We ran DFT-r2SCAN on the (0001) surface of Ta2Mo3 [R-3m, no. 166] (4.6-Å-thick slab) and found that its density of states within about 0.2 eV of the Fermi level is 1.156 states/eV per atom.

When a neutral Pd vacancy in CaMg11Pd [C2/m] (52-atom cell, from the pure elements) is calculated with r²SCAN+rVV10 (remark: doubtful: it includes the strain energy of another functional's geometry), the formation energy is 2.41 eV.